Calculations on the (111) Ti3Sn surface [Pm-3m] (4.8 Å film) with GGA-PBE yield a surface formation energy of 1.4 J m⁻².
With LDA, we obtain for a sheet of MoSeTe [R3m] (2 layers) a cleavage energy E_cl of 0.3 J m⁻².
With LDA, we obtain for Au3TaS2Te2 [Cmm2] (under -0.8% of biaxial strain in the (010) plane (on the ordered crystal's own axes)) a lattice parameter along the a axis of 8.106 Å, a lattice constant b of 8.752 Å and a lattice parameter c of 5.881 Å.
With PBE0, we obtain for oxygen-site nitrogen (N_O) in rutile (titanium(IV) oxide) (1 in 16) a theoretical HOMO-LUMO energy gap ΔE_HL of 2.914 eV and a largest local magnetic moment (spin contribution) of 0.557 μ_B.